Calculated properties

Q: What does HSE give for Pt in an interstitial position in Si (charge +1, spin 1/2, about C2h symmetry, nucleus: Si with 4 Si at 2.32 to 2.37 Å, 3.91 Å from the atom with the most spin, mean of 4 alike) (remark: probably depends on the cell's size; the isotropic part lacks core polarization)?
A: The principal ²⁹Si hyperfine value (smallest in size) is 1.05 MHz, the principal ²⁹Si hyperfine value (middle in size) is 1.52 MHz and the principal ²⁹Si hyperfine value (largest in size) is -7.39 MHz.

Q: What does HSE give for a pair made of F in an interstitial position and F in an interstitial position in 4H-SiC (4H polytype, charge -1, spin 1/2, about Cs symmetry, nucleus: Si with 4 C at 1.89 Å, 3.04 Å from the atom with the most spin) (remark: this charge is never the stable one; the isotropic part lacks core polarization)?
A: The principal ²⁹Si hyperfine value (smallest in size) is -13.2 MHz, the principal ²⁹Si hyperfine value (middle in size) is -13.4 MHz and the principal ²⁹Si hyperfine value (largest in size) is -15.6 MHz.

Task: estimate the HSE result for a native N interstitial in beta-Si3N4 (charge 0, spin 1/2, about Cs symmetry, nucleus: Si with 4 N at 1.68 to 1.71 Å, 1.68 Å from the atom with the most spin) (remark: the isotropic part lacks core polarization).
Answer: principal ²⁹Si hyperfine value (smallest in size) 15.4 MHz, principal ²⁹Si hyperfine value (middle in size) 17.7 MHz and principal ²⁹Si hyperfine value (largest in size) 19.8 MHz

Task: estimate the HSE result for Ga on Si's site next to N on O's site in α-quartz SiO2 in P3221 (charge -1, spin 1/2, about C1 symmetry, nucleus: Si with 3 O at 1.62 to 1.63 Å and 1 N at 1.69 Å, 1.69 Å from the atom with the most spin) (remark: the isotropic part lacks core polarization).
Answer: principal ²⁹Si hyperfine value (smallest in size) 40.5 MHz, principal ²⁹Si hyperfine value (middle in size) 43.3 MHz and principal ²⁹Si hyperfine value (largest in size) 46.2 MHz